TiSi2 [Cmcm], C49 structure, axes a < c < b, in tension along [010], other stresses relaxed; r²SCAN; volumetric strain at a tensile strain of 1%: 0.7 %; volumetric strain at a tensile strain of 2.5%: 1.8 %; volumetric strain at a tensile strain of 5%: 3.5 %; volumetric strain at a tensile strain of 7.5%: 5.3 %; volumetric strain at a tensile strain of 10%: 7.0 %; volumetric strain at a tensile strain of 12.5%: 8.7 %
nitrogen on the oxygen site near the interface of a-Al$_2$O$_3$ on a-InGaZn$_4$O$_7$, site with 1 Al, 1 Ga and 2 Zn neighbors in amorphous Al$_2$O$_3$, 0.3 Å away from interface 1; HISS (remark: one site in one model; includes a wider rearrangement of the stack; not converged with the cell's size; the same calculation in HSE06 missed its lab check); effective U for charge state +3: -0.82 eV; effective U for charge state +2: 0.71 eV; effective U for charge state +1: -0.30 eV; effective U for charge state 0: 0.22 eV
gaseous Sn(hmds)(OH), name: (bis(trimethylsilyl)amido)(hydroxo)tin; B2GP-PLYP-D3(BJ)//ωB97X-D3(BJ) (remark: not checked against measurements); vertical ionisation energy (VIE): 8.56 eV; adiabatic ionization potential: 7.85 eV; E(neutral) − E(anion) with both at the neutral equilibrium geometry: 0.38 eV; electron affinity (adiabatic): 0.82 eV; anion vertical detachment energy: 1.25 eV
Hf$_{0.5}$Zr$_{0.5}$O$_2$:Tm (Pca2₁, 6.25% cation-site substitution, 1.56% of O sites vacant for charge balance), 0 GPa, one Hf$_{15}$Zr$_{15}$Tm$_2$O$_{63}$ quasirandom supercell, lowest of the unconstrained ferroelectric switching paths found, 32 formula units; DFT-LDA (remark: not checked against measurements); polarization switching barrier: 33.9 meV per formula unit
clean Cu(111), reaction Et* + H* → C2H6 (ligand's removal by adsorbed hydrogen; following C2H6 → Et* + H*), lateral cell area of 0.88 nm²; RPBE//r²SCAN+rVV10 (remark: not checked against measurements); reaction barrier: 0.43 eV; reverse activation energy from the adsorbed products: 1.79 eV
zinc-blende CdTe [F-43m], Ge on Cd's site, net spin 0 μB at charge +2 and 1 μB at charge +1; HISS (remark: this method missed its lab check); ε(+2/+1) − E$_v$: 0.70 eV; E$_c$ − ε(+2/+1): 1.15 eV
single layer of Ga$_2$O$_3$ adopting an α-In$_2$Se$_3$-type lattice, relaxed from a polar starting structure with the fourfold-coordinated metal at the bottom and the sixfold-coordinated one on top; r²SCAN+rVV10 (remark: not checked against measurements); thickness measured from the bottom atomic plane to the top atomic plane: 4.47 Å; middle-anion height above the mean metal plane: 0.244 Å; out-of-plane 2D polarisation (positive upwards): -25.35 pC/m; out-of-plane electrostatic potential difference Δφ, vacuum above minus below: -2.863 V
the reaction Hf(NH3)F4* → HfF4* + NH3* on Hf/N-terminated HfN(100); RPBE//rev-vdW-DF2 (remark: this method puts whole depositions too far uphill); energy change of the surface reaction, each species adsorbed on its own: 0.08 eV
oxygen-vacancy–fluorine complex near the interface of m-HfO$_2$(001) grown on a-SiO$_2$, defect depth 1.5 Å from interface 1, host m-HfO$_2$; HSE (remark: one site in one model); total spin magnetic moment (q = +1): 0.00 Bohr magnetons; shortest bond length of the F atom, to Hf, charge state +1: 2.109 Å; intrinsic atomic orbital (IAO) partial charge of F in charge state +1: -0.50 e
clean Al(111), ordered monolayer of the carboxylic acid C19H38O2 (R-COOH → RCOO* + ½ H2, R = octadecyl); optB88-vdW on rev-vdW-DF2 geometries (remark: not checked against measurements; a thicker slab binds a little more weakly; a small difference, which magnifies errors); incremental reaction energy per added molecule (3.63 → 4.15 nm⁻², negative if exothermic): -4.8 eV; incremental reaction energy per added molecule (4.15 → 4.84 nm⁻², negative if exothermic): -3.4 eV
splitting of CoH(PF$_3$)$_3$* into CoH(PF$_3$)$_2$* + PF$_3$* on the mixed cobalt/silicon-terminated CoSi$_2$(110) surface; harmonic transition-state theory on RPBE//rev-vdW-DF2; log10 k$_f$(200 °C) in s⁻¹: 6.9; log10 k$_f$(300 °C) in s⁻¹: 8.0; log10 k$_f$(400 °C) in s⁻¹: 8.8; log10 of the site-normalized backward rate constant in s⁻¹ at unit coverages, 300 °C: 0.2
H$_3$O⁺-assisted hydrolysis of Si(OH)F$_2$–OSiH$_3$ (a cluster mimicking SiO$_2$) at the Si–O bond in water, 1 extra explicit H2O, etchant concentration 1 mol/L, stepwise via adduct; ωB97M-V/C-PCM//B3LYP-D4 (remark: this method missed its lab check; with so few waters the barrier may be far off); Δ‡G at 25 °C (greatest increase from the reactants or any preceding local minimum): 104.3 kJ/mol; base-10 logarithm of the per-bond Eyring rate in s⁻¹ at 25 °C and an etchant concentration of 1 mol L⁻¹: -5.5
Ta(CH$_3$)$_3$Cl$_2$(ads) → Ta(CH$_3$)$_2$Cl$_2$(ads) + CH$_3$(ads) on Al$_3$Ta(110) (Al termination, H precoverage 17.2 nm⁻²), lateral cell area: 1.4 nm²; r²SCAN+rVV10//rev-vdW-DF2 (remark: the same calculation in rev-vdW-DF2 missed its lab check on clean surfaces' barriers; the surface itself rearranges; the layer rearranges into a higher form than its reference, and a lower one may exist; the search may have missed a lower arrangement of the layer; may include a further rebuilding of the surface; only an estimate, as no saddle converged; DFT didn't follow the whole path); activation energy from the adsorbed reactant: 1.14 eV
a-InGaO (In:Ga = 1:2), O atom (neighbours Ga at 1.80 Å (which has 4 O), Ga at 1.85 Å (4 O), In at 2.22 Å (6 O); 3.24 Å from the defect) at an O vacancy holding one H (charge +1; as H on metal; the missing O was bonded to 3 Ga; nearest metals Ga at 1.9 Å, Ga at 1.9 Å, Ga at 2.6 Å, In at 3.2 Å and Ga at 3.3 Å); HSE06 ΔSCF on r²SCAN geometries (remark: not checked against measurements; a learned potential made the glass; without the cell's charged background, about 0.2 eV higher per unit of positive charge); oxygen 1s core-level binding energy minus its mean value in the film without defects: 0.33 eV
Mg-doped rocksalt ZnS with 33.3% of the cation sites substituted, relaxed lattice parameters and positions (zero stress), one Zn$_{32}$Mg$_{16}$S$_{48}$ SQS, no configurational averaging; HSE06 on r²SCAN+rVV10 geometries (remark: this method missed its lab check); theoretical energy band gap (counting any defect levels): 1.62 eV
aqueous conversion of [WO(C2H3O2)(OH)2(H2O)2] (distorted octahedral, doublet, ligand bound by 1 carboxyl O) to [WO(C2H4O2)(OH)3] (trigonal bipyramidal, doublet, ligand bound by 1 carboxyl O, protonated at carboxyl O), balanced by liquid water; ligand, in any protonation state: acetate; PBE0-D3(BJ)/SMD//B3LYP-D4 with no outer waters (remark: not checked against measurements); standard Gibbs free energy change at 25 °C: 4.9 kJ/mol
amorphous multicomponent oxide with In, Ga and Zn cations in a mole ratio of 2:3:1, In atom (bonded to 5 O; 2.47 Å from the defect) at an O vacancy (charge 0; the missing O was bonded to 2 Ga and 1 Zn; nearest metals Ga at 1.5 Å, Zn at 1.8 Å, In at 2.5 Å, Ga at 3.0 Å and Zn at 3.2 Å); r²SCAN (remark: not checked against measurements; a learned potential made the glass; with the core hole its sign may differ); initial-state chemical shift of the In 1s binding energy from its mean in the defect-free film: -0.01 eV; initial-state contribution to the In 1s binding energy shift, referenced to the same atom with no defect present: -0.23 eV
rutile GeO2 [P42/mnm], Ir on Ge's site, charge +1, spin 1, about D2h symmetry, nucleus: Ge with 6 O at 1.85 to 1.92 Å, 2.94 Å from the atom with the most spin, mean of 2 alike; HSE (remark: the isotropic part lacks core polarization); germanium-73 hyperfine tensor eigenvalue closest to zero: 3.24 MHz; principal HFCC A(⁷³Ge), intermediate in magnitude: 3.31 MHz; ⁷³Ge principal hyperfine coupling constant (largest in magnitude): 3.44 MHz
amorphous InGaZnO4 (cooled at 3 K/ps), In atom (bonded to 4 O and 1 H; to 5 O without the defect; 1.88 Å from the defect) at an O vacancy holding one H (charge +1; as H on metal; the missing O was bonded to 1 In, 1 Ga and 1 Zn; nearest metals Zn at 1.8 Å, In at 2.0 Å, Ga at 2.5 Å, Ga at 3.3 Å and In at 3.7 Å); LAK on r²SCAN geometries (remark: such values missed their lab check, which had only other elements; a learned potential made the glass); ¹¹⁵In quadrupolar coupling constant C_Q: -131 MHz
amorphous Ga-Zn oxide (Ga:Zn = 1:2), O atom (bonded to 4 Zn; 3.95 Å from the defect) at interstitial H (charge -1; as a hydroxyl; nearest metals Ga at 2.3 Å, Zn at 2.4 Å, Ga at 2.6 Å, Ga at 2.7 Å and Zn at 2.8 Å); LAK on r²SCAN geometries (remark: such values missed their lab check; a learned potential made the glass; it may ionize in a larger cell; metals trap two of the electrons, and in HSE06 such forms are almost never as stable as charge +1); ¹⁷O quadrupolar coupling constant C_Q: -1.65 MHz
clean Ru(0001), band of the skeletal bend at C bonded to Co, O and three Ru (one mode per cell) at the reacting site after the step CoCp(CO)2 → Co(C5H5)(CO)* + CO*, A$_{cell}$ = 1.0 nm²; rev-vdW-DF2 (remark: not checked against measurements; the product may have lower forms); infrared intensity I$_⊥$ (per cell, field perpendicular to the surface plane): 0.0 km/mol
bare (0001)-oriented β-Si$_3$N$_4$ surface, C atom (bonded to 2 F and C, and to Si of the surface) of intact adsorbed hexafluorobutadiene, at a coverage of 0.67/nm²; r²SCAN on r²SCAN+rVV10 geometries (remark: the surface is metastable, as it has a lower form; at best metastable, as a reacted form is lower); Q$_{Bader}$ of C (ground state): 0.64 e; C Bader charge (core-hole state, incl. hole charge): 0.12 e; screening electrons gained by the adsorbate with the core hole (Bader count, which overstates charge transfer): 0.36
Al in place of one N atom in the top plane of the TiN(100) surface, Al relaxes off the site; rev-vdW-DF2 (remark: this method missed its lab check on pure metals); E$_f$(Al_N) with μ_Al from bulk Al and μ_N = E(NH$_3$, g) − 3/2 E(H$_2$): 2.86 eV
monoclinic ZrO$_2$ [#14], Ba-for-Zr substitution, under the most favourable growth conditions for the dopant, Δμ_Ba = -5.63 eV and Δμ_Zr = -9.04 eV relative to the elemental phases; r²SCAN with HSE06 band edges (remark: not converged with the cell's size; not checked against measurements); energy of formation for net charge +2 with the electron chemical potential at the VBM: 3.74 eV